Computed values

compound  system  method  remark  result
the Σ41 (338)[1-10] symmetric tilt grain boundary in bcc Ta  -  RPBE  not checked against measurements; may depend on the cell's size  W_sep 4.04 J/m^2
amorphous Al2O3 surface with OH at an areal density of 7.2 nm⁻²  surface O atom (bonded to H and Al, and to Hf of the adsorbate; 0.5 Å below the adsorbate-free surface's top heavy atom) beside reacted Hf(NEtMe)4 (turned into C12H33HfN4 (with H from the slab, on O)), adsorbed at a surface density of 0.45 × 10¹⁴ per cm²  r²SCAN ΔSCF on r²SCAN+rVV10 geometries  its lab check passed, but had no case like this; one small patch, and a learned potential made the glass; the surface is metastable, as it has a lower form; other products may be lower  E_B(O 1s) (adsorbate-free surface E_vac = 0, calibrated to one experimental line) 537.03 eV; oxygen 1s core-electron binding energy shift (ΔCEBE) from the same level in the substrate 1.00 eV; initial-state component of the O 1s binding energy shift with respect to the substrate line 0.74 eV; ΔBE_final(O 1s) vs. substrate peak 0.26 eV
amorphous SiO2 with 4.1 OH per nm²  reaction [C2H3O2]* + Hf(NMe2)4 → NMe2* + [C2H3O2]Hf(NMe2)3 (Hf(NMe2)4 = tetrakis(dimethylamido)hafnium) at a full inhibitor layer of acetic acid (bound by AcOH + OH* → C2H3O2* + H2O; 3.4 per nm²), less one molecule per cell,, 1.45 nm² cell  r²SCAN+rVV10  an unconfirmed saddle; one patch of a glass that a learned potential made; the slab has a lower form  r‡(Hf–O) for the reacting atoms 3.33 Å; r‡(N–Si) for the reacting atoms 1.78 Å; r‡(Hf–N) for the reacting atoms 2.57 Å; r‡(O–Si) for the reacting atoms 2.33 Å
F_O in amorphous In-Ga-Zn-O (In:Ga:Zn = 1:2:1)  E_F = CBM, chemical-potential references ½F2, ½O2  HISS  a learned potential made the glass; not checked against measurements  SD of E_form over sites (charge state +1) 0.29 eV